First-principles data

Ga2B3P5 (Imm2); r2SCAN; heat of formation -0.3 eV per atom
PbSn5Te6 (C2/m, monoclinic); MACE-MPA-0 (machine-learned potential); volume per atom 33 Å^3/atom
NbPtAl2 (P4/mmm, tetragonal), +1.5% uniaxial strain along [001]; LDA; N(E) within ~0.2 eV of E_F 0.451 states/eV per atom; average electron speed at the Fermi level 4.342 10⁵ m/s
RuPd2NiGe2 (P-4m2), +1% uniaxial strain along [001]; PET-OMat-S (machine-learned potential); volume per atom 15 Å^3/atom
Ca2AuNi2 (Immm, orthorhombic), on the lattice of Ca2RhNi2; PBEsol; N(E) within ~0.2 eV of E_F 0.567 states/eV per atom; Drude ħω_p (rms average over x, y and z) 3.889 eV; ⟨ρλ⟩ (orientational average) 15.35 10⁻¹⁶ Ω m²
NbVN2 (Pmm2), 2 + 2 superlattice; PBEsol+DMFT; max. long-lived d moment (PM state) 0.075 Bohr magnetons; highest instantaneous on-site magnetic moment of the d electrons 1.677 Bohr magnetons; quasiparticle mass renormalization 1.150
Al4NP2As (Cm, monoclinic); GFN1-xTB (tight binding); volume per atom 19 Å^3/atom
KInCl3 (R3, rhombohedral), +0.5% biaxial strain in the (0001) plane; PET-OMAD-S (machine-learned potential); E(ε) − E(0) 0.118 meV per atom; mean biaxial stress (tension positive) 0.135 GPa
Ta6W4CuRh (I4/mmm, tetragonal); PET-MAD-S 1.6 (machine-learned potential); bulk modulus B 195 GPa
Ca2BiSb2 (Immm, orthorhombic); r2SCAN; N(E) within ~0.2 eV of E_F 0.394 states/eV per atom; Hill-averaged shear modulus G_H 19.34 GPa; Hill-averaged Young's modulus 50.75 GPa; Hill-averaged Poisson ratio 0.312; aggregate compressional wave velocity V_P 3.493 km/s; transverse elastic wave velocity in the polycrystal 1.825 km/s
rock-salt tantalum(IV) carbide, +1.5% uniaxial strain along [110]; LDA; calculated E_gap 0.0 eV
Zr2CrN (P-3m1, trigonal); r2SCAN; bulk modulus B 107 GPa
LaGaSe2 (Pmn2_1, orthorhombic); PET-OMat-S (machine-learned potential); volume per atom 25 Å^3/atom
L12 VPd3, +1.5% uniaxial strain along [111]; HISS (remark: not the ground state); calculated E_gap 0.0 eV
HfZr2S2Se2Te2 (Cm), +2.4% biaxial strain in the (001) plane; optB88-vdW; N(E) within ~0.2 eV of E_F 0.110 states/eV per atom
In2AlGaSe4 (P1, triclinic); LDA; volume per atom 25 Å^3/atom